## ScTaN2 (P63/mmc), (10-12) surface
r2SCAN meta-GGA results
workfunction: 3.96 eV

## (111) cubic AlPt2 surface (#225)
DFT (PBE) results
workfunction: 5.19 eV

## SrPt2 (P6/mmm), (0001) surface
DFT (PBE) results
workfunction: 1.90 eV

## (130) orthorhombic ThGe2 surface (#63)
r2SCAN meta-GGA results
workfunction: 3.89 eV

## (111) B2 IrLu surface (#221)
r2SCAN meta-GGA results
workfunction: 3.70 eV

## YPd2Sn (Fm-3m), (110) surface
r2SCAN+rVV10 results
workfunction: 3.54 eV

## (110) Heusler InPd2Lu surface
r2SCAN meta-GGA results
workfunction: 3.91 eV

## (010) orthorhombic Au3Ca2Ba surface (#63)
DFT (PBE) results
workfunction: 2.22 eV

## (001) tetragonal Pd5Hf2ThNa surface (#129)
r2SCAN+rVV10 results
workfunction: 2.33 eV

## KAcRh4As4 (Cmmm), (100) surface
r2SCAN+rVV10 results
workfunction: 2.27 eV

## (100) monoclinic Pt2BaRaSi2 surface (#4)
r2SCAN meta-GGA results
workfunction: 2.75 eV

## (111) cubic ScLa3 surface (#221)
DFT (PBE) results
workfunction: 3.15 eV

## (10-12) hexagonal CuBaSb surface (#194)
DFT (PBE) results
workfunction: 3.13 eV

## (001) orthorhombic NiLaSi2 surface (#63), NM calculation
r2SCAN meta-GGA results
workfunction: 3.73 eV

## (201) cubic GaIr surface (#198)
r2SCAN meta-GGA results
workfunction: 4.63 eV

## (10-10) trigonal Os3W2TiN2 surface (#164)
r2SCAN meta-GGA results
workfunction: 4.92 eV

## (100) cubic NbP surface (#225)
r2SCAN+rVV10 results
workfunction: 4.51 eV

## LaNiH4 (Cmcm), (110) surface, no spin
r2SCAN meta-GGA results
workfunction: 3.68 eV

## (110) orthorhombic RhLaSi2 surface (#63)
r2SCAN+rVV10 results
workfunction: 2.96 eV

## (112) tetragonal VZrSb surface (#129)
r2SCAN+rVV10 results
workfunction: 4.00 eV

## (101) tetragonal Ga2Hf surface (#141)
r2SCAN meta-GGA results
workfunction: 4.31 eV

## (110) cubic NbZr surface (#221)
r2SCAN meta-GGA results
workfunction: 4.10 eV

## (110) cubic PdRuTi2 surface (#225)
r2SCAN+rVV10 results
workfunction: 4.34 eV

## (201) tetragonal CdPd2La2 surface (#127)
r2SCAN+rVV10 results
workfunction: 3.10 eV

## (115) orthorhombic Rh5Ba2B4 surface (#70)
r2SCAN meta-GGA results
workfunction: 2.52 eV

## (10-10) hexagonal AlTiNi2 surface (#194), NM calculation
r2SCAN meta-GGA results
workfunction: 4.05 eV

## SrAg2Si2 (I4/mmm), (112) surface
DFT (PBE) results
workfunction: 3.92 eV

## (101) tetragonal FeZr2 surface (#140), NM calculation
DFT (PBE) results
workfunction: 3.73 eV

## LuAcAg2 (Fm-3m), (110) surface
r2SCAN meta-GGA results
workfunction: 2.93 eV

## (001) tetragonal Rh2KSb2 surface (#139)
r2SCAN+rVV10 results
workfunction: 1.44 eV

## (01-12) rhombohedral Ir3VHf2 surface (#166)
r2SCAN meta-GGA results
workfunction: 4.08 eV

## (20-1) monoclinic WAs2 surface (#12)
r2SCAN+rVV10 results
workfunction: 5.13 eV